Calculated properties

1. cubic La2O3, N substituting for O: r2SCAN meta-GGA (remark: this charge state isn't settled) distance from the N atom to its nearest neighbour, O (charge +5) 1.27 Å, displacement of the N atom from the lattice site (charge +5) 2.44 Å, distance from the N atom to its nearest neighbour, O (charge +4) 1.36 Å, displacement of the N atom from the lattice site (charge +4) 2.38 Å, distance from the N atom to its nearest neighbour, O (charge +2) 1.36 Å, displacement of the N atom from the lattice site (charge +2) 1.91 Å